Calculated properties

HSE06 run on V_O + H near the interface of o-Hf0.5Zr0.5O2(100) on amorphous Al2O3, 0.7 Å into the amorphous Al2O3 from interface 1 (remark: one site in one model; the passivant doesn't stay bonded at the defect) finished: net spin magnetic moment in charge state +2 = 1 Bohr magnetons, distance from the H atom to its nearest bonded neighbor, O, in the +2 charge state = 0.970 Å, IAO partial charge on H (charge state +2) = 0.39 e, peak single-atom spin from Hirshfeld population analysis, on Hf, in the +2 charge state = 0.31 Bohr magnetons